Q: What does HSE06+SOC give for the AlAsSb (Sb fraction 0.625)/Si0.125Ge0.75Sn0.125 heterojunction (substrate: In0.42Ga0.58As(110))?
A: The valence band offset ΔEv (positive if lower in Si0.125Ge0.75Sn0.125) is -0.581 eV, the calculated band gap Eg of AlAs0.375Sb0.625 is 1.12 eV and the calculated band gap Eg of Si0.125Ge0.75Sn0.125 is 0.273 eV.

Task: estimate the r2SCAN+rVV10 with HSE06 band edges result for the Ni (001)–ilmenite-structured MgTiO3 (10−14) interface.
Answer: Schottky barrier height for electrons 1.21 eV

Task: estimate the r2SCAN+rVV10 result for MgCN2 (01-12) deposited on Zn2SnO4 (101) [spinel (111)].
Answer: work of separation W_sep 1.14 J/m², shortest distance across the interface 1.97 Å and interface dipole -0.00177 eV

Q: What does r2SCAN give for ZrWSi (Pnma)?
A: The K0 is 200 GPa.

Task: estimate the r2SCAN+rVV10 result for KMgF3 (100) deposited on ScF3 (100).
Answer: work of separation W_sep 0.370 J/m², shortest distance across the interface 1.99 Å and interface dipole 0.531 eV

Task: estimate the r2SCAN+rVV10 with HSE06 band edges result for Fd-3m NdMg2(110) on F-43m ZnS(110) (remark: this method failed a lab check: a barrier's change between two metals on one substrate; 4f levels left out).
Answer: Schottky barrier height for electrons 1.14 eV and Schottky barrier height for holes 2.26 eV

Task: estimate the HSE06+SOC result for Al0.375Ga0.625N/In0.125Ga0.875N on Al0.0625Ga0.9375N(0001).
Answer: conduction band offset ΔEc (positive if lower in Al0.375Ga0.625N) -0.779 eV, calculated band gap Eg of Al0.375Ga0.625N 3.91 eV and calculated band gap Eg of In0.125Ga0.875N 2.72 eV

Q: What does r2SCAN+rVV10 with HSE06 band edges give for CaCrO4 (100)/V2O5 (001)?
A: The valence band offset ΔEv (positive if lower in V2O5) is 1.59 eV and the conduction band offset ΔEc (positive if lower in V2O5) is 2.32 eV.

Q: What does HSE06+SOC give for the GaAsSb (Sb fraction 0.4375)/InP heterojunction (substrate: InP(001))?
A: The conduction band offset ΔEc (positive if lower in GaAs0.5625Sb0.4375) is -0.0937 eV, the valence band offset ΔEv (positive if lower in InP) is 0.787 eV, the calculated band gap Eg of GaAs0.5625Sb0.4375 is 0.690 eV and the calculated band gap Eg of InP is 1.38 eV.

Q: What does r2SCAN+rVV10 give for YbHg (110) deposited on AlSb (110)?
A: The shortest distance across the interface is 2.76 Å and the interface dipole is -1.02 eV.

Task: estimate the r2SCAN+rVV10 with HSE06 band edges result for P42/mnm TiO2(110) on Fm-3m ZrO2(110).
Answer: valence band offset ΔEv (positive if lower in ZrO2) 0.248 eV and conduction band offset ΔEc (positive if lower in ZrO2) -1.37 eV

Q: What does r2SCAN+rVV10 give for NbC (100) deposited on TiC (100)?
A: The work of separation W_sep is 4.12 J/m², the shortest distance across the interface is 2.17 Å and the ΔΦ (NbC relative to TiC) is -0.771 eV.

Q: What does r2SCAN+rVV10 with HSE06 band edges give for Pm-3m LaSn3(100) on Fm-3m MgO(100) (remark: this method failed a lab check: a barrier's change between two metals on one substrate)?
A: The Schottky barrier height for electrons is 2.80 eV and the Schottky barrier height for holes is 3.89 eV.

Task: estimate the r2SCAN+rVV10 with HSE06 band edges result for a Ti2AlC (0001)/cubic BN (100) stack, lattice match 2 (remark: this method failed a lab check: a barrier's change between two metals on one substrate).
Answer: Schottky barrier height for electrons 2.47 eV and Schottky barrier height for holes 3.32 eV

Q: What does r2SCAN+rVV10 give for Im-3m Mo(100) on P21/m Nb2Se3(10-1)?
A: The work of separation W_sep is 2.21 J/m², the shortest distance across the interface is 2.47 Å and the ΔΦ (Mo relative to Nb2Se3) is -0.983 eV.

Q: What does r2SCAN+rVV10 give for C2/m Al2O3(100) on I-42d AgAlS2(101)?
A: The work of separation W_sep is 0.670 J/m², the shortest distance across the interface is 1.84 Å and the interface dipole is -1.76 eV.